Calculated properties

With DFT (PBEsol), we obtain for TaPb2LaO6 (space group C2/m) (+3% (001) biaxial strain, out-of-plane dimension fixed) an energy relative to the unstrained cell of 20.43 meV/atom and a mean in-plane stress, positive in tension of 7.048 GPa. Calculations on NbMoRuCo (space group Pmmm) (+0.5% biaxial strain in the (100) plane) with DFT-LDA yield a volume of 13.8 Å³/atom.